a-InGaZnO$_4$ model prepared by cooling at 270 K/ps, O atom (bonded to 1 In, 1 Ga and 1 Zn; 3.10 Å from the defect) at interstitial H (charge +1; as a hydroxyl; nearest metals Zn at 2.5 Å, Zn at 2.5 Å, In at 2.7 Å, Ga at 3.0 Å and Ga at 3.0 Å) by r²SCAN (remark: not checked against measurements; a learned potential made the glass; without the cell's charged background, about 0.2 eV higher per unit of positive charge; with the core hole its sign may differ) -> initial-state O 1s core-level binding energy shift relative to the O average in the defect-free film 0.37 eV, ΔE$_B$(O 1s, initial state) with respect to the same site in the defect-free cell 0.17 eV